Calculations on a Ge-for-In substitution (Ge_In) (site 1 of 3) in YSc₂In₃N₆ [Pmm2, #25] (substituted fraction x = 1/6) with HSE yield a calculated largest energy gap near the Fermi level of 1.495 eV and a calculated HOMO-LUMO gap of 0.000 eV.
With HSE, we obtain for a F-for-O substitution (F_O) (site 2 of 4) in ZrVO₄ [C2/m, #12] (12.5% F doping) a calculated largest energy gap near the Fermi level of 2.594 eV, a calculated HOMO-LUMO gap of 2.594 eV, a net spin magnetic moment per cell of 3 μ_B and a highest spin moment of any atom of 1.632 μ_B.
Calculations on an Ir-for-Pt substitution (Ir_Pt) (site 2 of 4) in Pt₉Sn₂Sb [P4/mmm, #123] (substituted fraction x = 1/18) with GGA-PBEsol yield a N(E) within ~0.4 eV of EF of 0.461 states/eV per atom.
With r²SCAN, we obtain for W substituting for Hf in HfZrN2 [P-6m2] (1 in 9) a length of lattice vector a of 3.145 angstrom, a c of 5.471 angstrom, an average distance from the dopant site to its 6 nearest neighbors of 2.216 angstrom and a ΔV/V (per-atom volumes) of -0.961 %.